Calculated properties

formula	space group	functional	result
Ca(NH<sub>3</sub>)<sub>2</sub>Cl<sub>2</sub>	Imma	r2SCAN+rVV10	shear modulus G 8.3 GPa; Young's modulus of elasticity 22.0 GPa; ν 0.32; crystallographic density D<sub>x</sub> 1.69 g/cm^3; B 19.8 GPa; universal anisotropic index 0.96
Mg<sub>2</sub>Pd<sub>4</sub>Pt<sub>2</sub>P	I4/mmm	r2SCAN	average Bader charge of Mg 1.64 e; average Bader charge of Pd -0.46 e; average Bader charge of Pt -0.93 e; average Bader charge of P 0.45 e